Calculated properties

Q: What does r²SCAN give for a Ga atom (neighbours O at 1.85, 1.88, 1.89 and 2.05 Å; nearest metal Ga at 2.71 Å; 1.48 Å from the defect) at an O vacancy (charge +1; the missing O was bonded to 3 Ga; nearest metals Ga at 1.5 Å, Ga at 1.9 Å, Ga at 2.1 Å, Ga at 3.2 Å and Ga at 3.5 Å) in amorphous ternary oxide containing indium and gallium in a mole ratio of 1 to 5 (remark: a learned potential made the glass; this form is never the stable one in HSE06)?
A: The integrated s spin density within the atom's PAW sphere is 0.018 electrons, the p-orbital spin population in the atom's PAW sphere is 0.023 electrons and the l = 2 spin population in the atom's PAW augmentation sphere is 0.015 electrons.

Q: What does r²SCAN+rVV10 give for HF-covered GaAs(110) (2.2 HF/nm², initially bare) (surface unit cell of 1.35 nm²) (remark: this method missed its lab check on level shifts)?
A: The highest occupied energy level in the top half of the slab with respect to vacuum is -5.76 eV and the conduction band edge of the slab's upper half on the absolute (vacuum) scale is -4.35 eV.

Q: What does CCSD(T)//ωB97X-D3(BJ) give for neutral loss of SH on electron ionization of gaseous In(SH)₂ (products: In(SH)⁺ + SH + 2 e⁻) (remark: not checked against measurements)?
A: The thermochemical reaction threshold ΔE(0 K) is 9.90 eV.

Q: What does PBEsol + non-self-consistent spin-orbit coupling on rescaled r²SCAN geometries give for a free-standing 1.82 nm thick (111) film of AlIr (No. 221) (thickness 21 atomic layers, two Al-terminated surfaces, T = 300 K, I ∥ [12̄1]) (remark: not checked against measurements)?
A: The G_ball/W (ΔE_F = -0.2 eV) is 10.3 G₀/nm, the G_ball/W (ΔE_F = -0.1 eV) is 9.41 G₀/nm, the G_ball/W (ΔE_F = +0.1 eV) is 7.80 G₀/nm and the G_ball/W (ΔE_F = +0.2 eV) is 6.61 G₀/nm.

Q: What does vdW-DF2 give for tricarbonyl(2,3-dimethylbutadiene)ruthenium adsorbed on W(110), with half a layer of O in threefold hollows (2×1) (coverage 0.88 per nm², reacted: split into RuC8H10O2 (on W) and CO (on W), 1 Ru-C bond opened) (remark: not checked against measurements; other products may be lower)?
A: The reactive adsorption energy relative to the gas-phase molecule (negative = exothermic) is -0.30 eV.

Task: estimate the r²SCAN result for interstitial F (Fᵢ) in titanium trialuminide (TiAl₃) (No. 139) (energetically preferred site, F with 2 Al and 1 Ti neighbors) (remark: rough, from a coarse k-mesh).
Answer: relaxation volume 11.8 Å³

Q: What does PBE0-D3(BJ)/SMD//B3LYP-D4 with 12 explicit outer waters give for the deprotonation of aqueous C₆H₈N₃O₂⁻ to give C₆H₇N₃O₂²⁻ and H⁺ (ligand, in any protonation state: L-histidinate) (remark: the method's mean absolute error on like measurements is 1.6 log units)?
A: The pKa (25 °C) is 13.6.

Task: estimate the transition-state theory on ωB97M-V//r²SCAN+rVV10 result for the reaction O-H* + Ru(chd)(CO)3 → O-Ru(CO)3(chd·H)* (Ru(chd)(CO)3 = tricarbonyl(1,3-cyclohexadiene)ruthenium) on hydroxylated monoclinic ZrO₂ (1̄11) surface with a bridging OH density of 4.5 nm⁻² (1.33 nm² periodic slab, gas held at 10 Pa) (remark: r2SCAN+rVV10 missed its lab check on sticking probabilities; a lower path may exist; the product can fall back, so it assumes a further step that takes 1 s; with estimated vibrations).
Answer: log10(net TOF / s⁻¹) at 150 °C, without competing reactions -19.0, log10(net TOF / s⁻¹) at 250 °C, without competing reactions -16.0, log10(net TOF / s⁻¹) at 350 °C, without competing reactions -14.7 and log10(net TOF / s⁻¹) at 450 °C, without competing reactions -14.9

Q: What does transition-state theory on ωB97M-V//r²SCAN+rVV10 give for tetrakis(dimethylamido)hafnium adsorbed on OH-functionalized 4H-SiC(0001) with one group on each top-layer Si atom (0.98 nm² surface unit cell) (remark: not checked against measurements; on the hexagonally stacked one of this polytype's two terraces)?
A: The log10 of the rate coefficient for molecular desorption in s⁻¹ at 150 °C is 12.0.

Q: What does LAK + Boltzmann transport with a constant relaxation time give for Rh₂YSi (No. 194) (structure optimized with r2SCAN) (remark: the same calculation in r2SCAN missed its lab check on Hall coefficients for a constant mean free path; a component's sign depends on the scattering that is assumed; so anisotropic that a polycrystal's value can lie far from the mean)?
A: The ordinary R_H at 295 K (H ∥ a, low-field limit, negative if electron-like) is 6.28 ×10⁻¹⁰ m³/C, the low-field ordinary R_H (295 K, H ∥ c) is 11.8 ×10⁻¹⁰ m³/C and the orientationally averaged weak-field ordinary Hall coefficient at 295 K is 8.11 ×10⁻¹⁰ m³/C.

Q: What does rev-vdW-DF2 give for the CH₃NH₂ adsorbate on a Sc/Si-terminated ScSi(010) slab (bulk axes c < a < b) (remark: the program warned about an electronic state)?
A: The adsorption zero-point energy difference, adsorbed minus free state is 0.06 eV, the net Bader charge of the adsorbate is -0.05 e, the ΔΦ upon adsorption (1 adsorbate per 1.16 nm²) is -0.45 eV and the highest harmonic vibrational frequency of the adsorbate is 3388 1/cm.

Task: estimate the LAK on r²SCAN geometries result for SiGe (F-43m) with Ga on 6.25% of the Ge sites (1.5×10²¹ cm⁻³) (ordered alloy, periodic array of neutral dopants, at the undoped r2SCAN lattice, no spin-orbit coupling) (remark: the same calculation in HSE06 missed its lab check).
Answer: m*_opt (holes) 0.362 m₀ and ħω_p 2.36 eV

Q: What does r²SCAN+rVV10 give for TaF₅ adsorbed on the α-cristobalite SiO₂ (101) surface (4.9 single silanols nm⁻²) (associative (non-dissociative) adsorption at 0.61 nm⁻²)?
A: The shortest bond from adsorbate Ta to surface O is 2.22 Å, the smallest H-acceptor separation among surface-donated O-H···F hydrogen bonds is 1.80 Å and the largest change in d(Ta–F) from the free to the adsorbed molecule is 0.062 Å.

Task: estimate the LC-ωPBE-D3(BJ)/SMD//B3LYP-D4 with no outer waters result for the aqueous conversion of [Cu(OH)3(H2O)] (square planar, singlet) to [CuO(OH)(H2O)3] (square pyramidal, triplet) (reaction balanced with liquid water) (remark: not checked against measurements).
Answer: standard Gibbs energy difference (products − reactants) at 25 °C 33.9 kJ mol⁻¹

Q: What does LC-ωPBE-D3(BJ)/SMD//B3LYP-D4 give for Al–O bond cleavage in Al(OH)F(H₂O)-OAl(OH)₂(H₂O) (a cluster model of Al₂O₃) by HF₂⁻ in aqueous solution (with 3 extra explicit water molecules and 1 M etchant, route where the new group first attaches to the metal) (remark: this method missed its lab check; the change with temperature is unreliable; the metal has fewer neighbors than in many solids, so may react far more easily than its film; the metal may hold too few waters; ωB97M-V's barriers on metals are below measured ones; forms with a further bridge, which can be much lower, were left out)?
A: The per-bond log10 TST rate (rate in s⁻¹) for 1 M etchant at T = 80 °C is 6.6.

Task: estimate the HSE result for a vacant O site near the interface of SiO₂ on both polar faces of GaN (2.7 Å into amorphous SiO₂ from interface 2 (N face, (0001̄), of GaN), site bonded to 2 Si, E_F at the GaN VBM, relative to O₂ molecules) (remark: one site in one model; not converged with the cell's size; not checked against measurements).
Answer: formation energy, charge state +2 -0.79 eV

Q: What does HSE06 on r²SCAN geometries give for a Zn atom (bonded to 4 O at 1.91 to 2.10 Å) in amorphous phase of In-Ga-Zn-O with 5:1:3 cation stoichiometry (melt-quench model no. 3, without defects) (remark: such values missed their lab check; a learned potential made the glass)?
A: The C_Q (e²qQ/h) of ⁶⁷Zn is 34.2 MHz.

Task: estimate the r²SCAN result for a N–Ga defect pair (NSi–GaSi) in diamond cubic silicon (in the q = 0 charge state) (remark: such values missed their lab check; one k-point can split like atoms by about 0.3 eV; the frozen core may make Si's shifts 10 to 20% too large).
Answer: initial-state Si 2p core-level shift (CLS) in binding energy vs. pristine bulk, mean over 3 atoms 2.6 Å from the defect centre 1.00 eV, initial-state Si 2p core-level shift (CLS) in binding energy vs. pristine bulk, mean over 3 atoms 3.1 Å from the defect centre -0.27 eV, initial-state Si 2p core-level shift (CLS) in binding energy vs. pristine bulk, mean over 4 atoms 3.8 Å from the defect centre 0.14 eV, initial-state Si 2p core-level shift (CLS) in binding energy vs. pristine bulk, mean over 3 atoms 4.7 Å from the defect centre -0.02 eV and initial-state Si 2p core-level shift (CLS) in binding energy vs. pristine bulk, mean over 3 atoms 5.0 Å from the defect centre -0.01 eV

Task: estimate the rev-vdW-DF2 result for SiH3I adsorbed on Cu(111).
Answer: shortest Si–Cu bond length between adsorbate and surface 2.32 Å, shortest H–Cu bond length between adsorbate and surface 1.65 Å, shortest I–Cu bond length between adsorbate and surface 2.80 Å, maximum Si-H bond length within the adsorbate 1.69 Å and Si–I bond length in the adsorbate 2.59 Å

Q: What does PBEsol + Boltzmann transport give for H adsorbed on L1_2-Al₃Li(111) (one atom per surface cell) (cell cross-section parallel to the surface: 111 Å²) (remark: the same calculation in r2SCAN missed its lab check on pure metals)?
A: The degree of diffuse electron scattering, 1 - p (0 when purely specular) is 0.696, the excess resistivity × film thickness per surface, thick-film limit is 9.84 μΩ cm nm, the effective diffuse-scattering area per defect is 1.2 Å² and the Δ(ρt) relative to the clean surface, per defect per nm² is 0.17 μΩ cm nm.

Task: estimate the PBE0-D3(BJ)//ωB97X-D3(BJ) result for the gas-phase reaction Mo(CO)5 + Si(NH2)4 → MoH(NHSi(NH2)3)(CO)5 (second reactant: a molecular model of an amino group; surface modeled: silicon nitride) (remark: not checked against measurements; the pair has a much lower bound form, so the molecule may stay on the site instead; the product's new H bridges the metal and a ligand's carbon).
Answer: enthalpy change from reactants to products at 298 K 65.3 kJ mol⁻¹

Task: estimate the rev-vdW-DF2 result for the SiN* ⟶ N* + Si* dissociation on the Si-terminated (111) facet of NiSi₂ (remark: this method missed its lab check; the surface itself rearranges).
Answer: activation barrier relative to the adsorbed reactant 1.08 eV

Q: What does RPBE ΔSCF on r²SCAN+rVV10 geometries give for a surface Al atom (bonded to 6 Ni and 4 Al, and to Cl of the adsorbate; level with the adsorbate-free surface's top heavy atom) beside reacted SiHCl3 (split into Cl2HSi (on Ni) and Cl (on Al and Ni)) on clean NiAl(110) slab (coverage 1.08 × 10¹⁴ cm⁻²) (remark: its lab check passed, but had no case like this; other products may be lower)?
A: The Al 2p3/2 binding energy shift relative to the substrate peak is 0.49 eV.

Q: What does r²SCAN+rVV10 give for Ca/Si co-substituted wurtzite AlN with cation-site fractions of 16.7% Ca and 16.7% Si ((0001) film, in-plane biaxial strain -2%, a single quasi-random Al₃₂Ca₈Si₈N₄₈ configuration)?
A: The V/N_cation is 21.65 Å³, the lattice constant ratio (c/a) is 1.651, the mean wurtzite internal parameter u is 0.3775 and the average biaxial film stress σ_f (compressive negative) is -8.0 GPa.

Q: What does r²SCAN give for Cu migration by the vacancy mechanism in TiC (Fm-3m) (on Ti's site, paired with a vacancy of Ti) (remark: this method missed its lab check; a lower path may be missing)?
A: The diffusion activation energy at constant vacancy concentration is 2.28 eV.

Task: estimate the RPBE//rev-vdW-DF2 result for the elementary step SiBr₂Cl₂* → SiBr₂Cl* + Cl* on Si-terminated MoSi₂(101̄1) (hexagonal phase) (remark: the reactant is unbound in this method, so this means little).
Answer: activation barrier relative to the adsorbed reactant 1.04 eV

Task: estimate the CCSD(T)//ωB97X-D3(BJ) result for the gas-phase dissociative ionization e⁻ + InH(NH2)2 → In(NH2)2 + H⁺ + 2 e⁻ (remark: not checked against measurements).
Answer: thermochemical reaction threshold ΔE(0 K) 16.65 eV

Task: estimate the HSE06 ΔSCF on r²SCAN geometries result for Pb incorporated on the Si sublattice (PbSi) in β-silicon nitride (charge -2, atom: N with 2 Si at 1.67 Å and 1 Pb at 2.23 Å, 2.0 Å from the defect) (remark: such values missed their lab check).
Answer: N 1s XPS chemical shift vs. the equivalent site in the defect-free crystal -2.56 eV and N 1s binding energy minus its site-averaged value in the defect-free lattice -2.46 eV

Task: estimate the GGA-PBEsol result for the Σ3 (110) twist grain boundary in CsCl-type RuAl (remark: not checked against measurements).
Answer: interfacial work of separation 4.42 J/m2

Q: What does PBE0-D3(BJ)//ωB97X-D3(BJ) give for gaseous ZrCpCl (name: chloro(cyclopentadienyl)zirconium) (remark: not checked against measurements; a ground state's spin is unsure)?
A: The EA_adiab is 0.85 eV and the vertical detachment energy of the anion is 0.89 eV.

Task: estimate the r²SCAN result for interstitial Cu diffusion in niobium (Nb) (No. 229).
Answer: Q_Bader(Cu), lowest-energy state -1.10 e, magnetic moment of Cu in the lowest-energy state 0.0 μB, defect-induced volume change upon relaxation, lowest-energy state 19.3 Å³ and shortest Cu–Nb interatomic distance in the most stable configuration 2.27 Å

Q: What does scalar-relativistic CCSD(T) give for a single gas-phase pair of neutral H and Hg atoms (lowest potential curve found, separated-atom asymptote set to zero) (remark: not checked against measurements)?
A: The interatomic potential energy U(r) at r = 0.7 Å is 45.06 eV, the interatomic potential energy U(r) at r = 0.8 Å is 26.73 eV, the interatomic potential energy U(r) at r = 0.9 Å is 15.96 eV, the interatomic potential energy U(r) at r = 1 Å is 9.413 eV, the interatomic potential energy U(r) at r = 1.1 Å is 5.370 eV and the interatomic potential energy U(r) at r = 1.2 Å is 2.870 eV.